Compound	Symmetry	System	Functional	Ionization energy [eV]
trigonal ordered Ga0.5Al0.5Sb (11-20) surface	P3m1	11.0 Å film	RPBE	4.78